amorphous In-Ga-Zn-O (In:Ga:Zn = 1:4:1), Ga atom (bonded to 5 O at 1.85 to 1.97 Å), non-defective cell, melt-quench realization 4 / r2SCAN with semicore states (remark: such values missed their lab check; a learned potential made the glass) / quadrupole coupling C_Q of ⁷¹Ga: 14.2 MHz
a-InGaO (In:Ga = 1:5), Ga atom (bonded to 4 O; 2.23 Å from the defect) at interstitial H (charge -1; as H on metal; nearest metals Ga at 1.5 Å, Ga at 2.2 Å, Ga at 2.6 Å, Ga at 3.2 Å and Ga at 3.3 Å) / HSE06 on r2SCAN geometries (remark: such values missed their lab check; a learned potential made the glass; usually not the lowest form at this charge) / quadrupole coupling C_Q of ⁷¹Ga: -17.4 MHz
Ga2O3 with an amorphous structure, Ga atom (bonded to 4 O; 3.39 Å from the defect) at interstitial H (charge +1; as a hydroxyl; nearest metals Ga at 2.4 Å, Ga at 2.7 Å, Ga at 3.1 Å, Ga at 3.3 Å and Ga at 3.3 Å) / LAK on r2SCAN geometries (remark: such values missed their lab check; a learned potential made the glass) / quadrupole coupling C_Q of ⁷¹Ga: 18.0 MHz
amorphous Ga-Zn oxide (Ga:Zn = 2:1), Ga atom (bonded to 4 O and 1 H; to 4 O without the defect; 2.04 Å from the defect) at interstitial H (charge -1; as H on metal; nearest metals Ga at 1.6 Å, Ga at 2.0 Å, Ga at 2.5 Å, Ga at 3.1 Å and Zn at 3.4 Å) / HSE06 on r2SCAN geometries (remark: such values missed their lab check; a learned potential made the glass; usually not the lowest form at this charge) / quadrupole coupling C_Q of ⁷¹Ga: -17.0 MHz
amorphous In-Ga-Zn-O (In:Ga:Zn = 1:3:6), Ga atom (bonded to 5 O; 3.68 Å from the defect) at an O vacancy holding one H (charge +1; as H on metal; the missing O was bonded to 3 In and 1 Zn; nearest metals In at 2.2 Å, In at 2.5 Å, Zn at 2.5 Å, In at 2.5 Å and In at 3.0 Å) / HSE06 on r2SCAN geometries (remark: such values missed their lab check; a learned potential made the glass) / quadrupole coupling C_Q of ⁷¹Ga: -26.5 MHz
a-InGaO (In:Ga = 1:2), Ga atom (bonded to 4 O; 2.23 Å from the defect) at an O vacancy (charge +2; the missing O was bonded to 1 In and 2 Ga; nearest metals Ga at 2.1 Å, In at 2.1 Å, Ga at 2.2 Å, Ga at 2.6 Å and Ga at 3.4 Å) / HSE06 on r2SCAN geometries (remark: such values missed their lab check; a learned potential made the glass) / quadrupole coupling C_Q of ⁷¹Ga: 27.5 MHz
amorphous In-Ga-Zn-O (In:Ga:Zn = 2:3:1), Ga atom (bonded to 5 O at 1.85 to 2.12 Å), non-defective cell, melt-quench realization 8 / r2SCAN with semicore states (remark: such values missed their lab check; a learned potential made the glass) / quadrupole coupling C_Q of ⁷¹Ga: -16.5 MHz
amorphous Ga-Zn oxide (Ga:Zn = 5:1), Ga atom (bonded to 4 O at 1.80 to 1.91 Å), defect-free, quenched sample 6 / r2SCAN with semicore states (remark: such values missed their lab check; a learned potential made the glass) / quadrupole coupling C_Q of ⁷¹Ga: -10.5 MHz